First-principles data

fluorinated monoclinic HfO2(001), with 7.6 bridging F per nm², surface Hf atom (bonded to 4 O and 2 F, and to O of the adsorbate; 1.1 Å below the adsorbate-free surface's top heavy atom) beside intact adsorbed O3, coverage 0.95 per nm² / HSE06 ΔSCF on r2SCAN+rVV10 geometries (remark: its lab check passed, but had no case like this; one of several forms of this termination; the surface is metastable, as it has a lower form; less sure for a transition metal in a compound) / Hf 4f7/2 chemical shift referenced to the substrate's own Hf 4f7/2 line 0.20 eV